Calculated properties

Cs2AgVS4 (space group Fddd), Ti substituting for V, 1 in 4 | PBEsol (remark: doubtful) | total spin magnetic moment of the cell: 0.913 Bohr magnetons
kesterite Cu₂ZnGeTe₄, In incorporated on the Cu sublattice (In_Cu) (site 1 of 2), 1 in 10 | vdW-DF3-opt2 (remark: doubtful: it includes the strain energy of another functional's geometry) | substitutional energy: 0.3 eV
HfTi2Zn3 (space group P4/mmm), (101) surface, 12.0 Å film | LDA (remark: doubtful: it includes the strain energy of another functional's geometry) | surface energy σ: 2.3 J/m2
PrCuSb₂ (100) surface (space group P4/nmm, No. 129), 4.3 Å film | rVV10+U (remark: doubtful: it includes the strain energy of another functional's geometry) | surface energy σ: 0.8 J/m2
Ti₃N (space group R3̄c, No. 167), vanadium incorporated on the Ti sublattice, 1 in 24 | PBEsol | substitutional energy: 0.4 eV
Rh5Ni (space group P4/mmm), (110) surface, 7.5 Å film | PBEsol | surface energy σ: 2.8 J/m2
Li2O (space group P42/mnm), (001) surface, 12.2 Å film | PBEsol | surface energy σ: 1.2 J/m2
H₂CuSe₂O₆ (space group P2₁/c, No. 14) | HSE06 (remark: not the ground state) | calculated highest occupied to lowest unoccupied eigenvalue gap: 3.613 eV | maximum local spin moment: 0.773 Bohr magnetons